DFT results

compound  case  method  length of lattice vector a [Å]  lattice parameter c [Å]  average of the 10 shortest interatomic distances from the doping site [Å]  volume change per atom [%]
hexagonal TaSi2  La dopant on a Ta site (LaTa), 1 in every 18 substituted  DFT (r2SCAN)  4.813  6.639  2.855  2.734